SiO₂(101) (α-cristobalite, 4.9 single silanols/nm²), band of the Si-O stretch of OH bonded to Si (mixed with the bend of OH bonded to Si; motion of the slab's own bonds; the 3rd highest in wavenumber of 3 such; one mode per cell) at the reacting site after the step O-HfBr3* + H → O-HfBr2* + HBr (earlier: HfBr4 binds at O-H and loses Br as HBr), A_cell = 1.6 nm² by r2SCAN+rVV10 (remark: such values missed their lab check in r2SCAN+rVV10; the product may have lower forms; less sure, as it couples to atoms that were held) -> harmonic wavenumber 885 cm-1